Simulation summary

| Crystal | Space group | Method | Energy of formation [eV per atom] |
|---|---|---|---|
| Ag3In3Te4I4 | P-4 | r2SCAN+rVV10 | -0.40 |